[MS2] rutile O2Sn: electron band mass = 0.19 mₑ [experiment: electron mass 0.3 m_e (density-of-states)]
[GLLB-SC] F6SiTl2 in Fm-3m, #225, on the lattice of K2SiF6: electron band mass = 0.52 mₑ
[DFT-r2SCAN] BrClPb in P4/nmm, #129: electron band mass = 0.54 mₑ
[DFT (LDA)] cubic CdF2, +1.6% biaxial strain in the (001) plane: electron band mass = 0.36 mₑ [experiment: unstrained CdF2 (Fm-3m): electron mass 0.4 m_e]
[DFT-PBEsol] cubic SZn, at 1.5 GPa: electron band mass = 0.17 mₑ [experiment: SZn (zincblende, F-43m) at ambient pressure: electron mass 0.34 m_e (average mass at zone centre)]
[DFT-PBEsol] MgGeN2 in R-3m: electron band mass = 0.40 mₑ
[WC] BeS2Zn in P3m1, #156, +3% uniaxial strain along [0001], other dimensions held: electron band mass = 0.23 mₑ
[DFT (LDA)] NaH in Fm-3m: electron band mass = 0.44 mₑ
[DFT-PBEsol] rock-salt NaF in Fm-3m: electron band mass = 0.56 mₑ
[DFT-PBEsol] T2-Al2C2Mg, +1.6% biaxial strain in the (11-20) plane: electron band mass = 0.36 mₑ
[GLLB-SC] CdZnTe2 in R3m: electron band mass = 0.10 mₑ
[TPSS] Cl2IK in R-3m, #166: electron band mass = 1.12 mₑ
[PBEsol+D3(BJ)] S2SeZn3 in I-4m2, #119: electron band mass = 0.14 mₑ
[DFT-r2SCAN] CsNaS in P4/nmm, #129, at 1 GPa: electron band mass = 0.62 mₑ
[PBEsol+D3(BJ)] rock-salt MgS: electron band mass = 0.32 mₑ
[DFT-r2SCAN] CdCl4Tl2 in I4/mmm, #139: electron band mass = 0.40 mₑ
[GLLB-SC] zinc-blende GaP in F-43m: electron band mass = 0.32 mₑ [experiment: electron mass 0.35 m_e (zincblende)]
[DFT-PBEsol] BeSeTeZn in P3m1, #156: electron band mass = 0.15 mₑ
[vdW-DF-cx] zinc-blende CHf (remark: doubtful: the gap is so narrow that the bands may be inverted): electron band mass = 0.51 mₑ
[DFT-PBEsol] CuS2Sc in P3m1, #156, +1.6% uniaxial strain along [0001], other dimensions held: electron band mass = 0.67 mₑ
[r²SCAN+D3(BJ)] wurtzite AlN in P63mc, +1.5% uniaxial strain along [1-100]: electron band mass = 0.31 mₑ
[GLLB-SC] AlN2Sc in R-3m, #166: electron band mass = 0.42 mₑ
[MS2] CdPbSe2 in P-4m2, #115: electron band mass = 0.31 mₑ
[DFT-r2SCAN] zinc-blende InP in F-43m, at 2 GPa: electron band mass = 0.08 mₑ [experiment: InP (zincblende, F-43m) at ambient pressure: electron mass 0.08 m_e (298 K)]